DFT results

Q: What does DFT (r2SCAN) give for Na<sub>2</sub>Eu<sub>2</sub>Ti<sub>3</sub>O<sub>10</sub> (I4/mmm, #139)?
A: The net magnetic moment μ is 0.71 μ_B/atom.